Simulation summary

With HSE06 ΔSCF on r²SCAN+rVV10 geometries, we obtain for a C atom (in C4H8O; bonded to H, O and C, and to C of the surface) of reacted butanal (turned into C5H11O (with CH3 from the slab, on Si)) on α-cristobalite SiO2(101) with 2.4 OSiMe3 and 2.4 OH per nm² (coverage 0.61 per nm²) (remark: its lab check passed, but had no case like this; one of several forms of this termination; other products may be lower) a C 1s BE (vs. E_vac of the adsorbate-free surface, one-point calibration to experiment) of 291.14 eV.
Calculations on a C atom (in C4H12N2Si; bonded to 3 H and N; C-N 1.48 Å; one of 2 alike) of reacted SiH2(NMe2)2 (split into C4H12N2Si (on O and Ru) and 2 × H (on Ru)) on Ru(0001) surface with a 1/4 ML p(2×2) oxygen adlayer in hcp hollow sites (adsorption density 0.99 nm⁻²) with RPBE ΔSCF on r²SCAN+rVV10 geometries (remark: its lab check passed, but had no case like this; other products may be lower) yield a BE(C 1s) relative to the Fermi edge with single-line experimental calibration of 285.15 eV.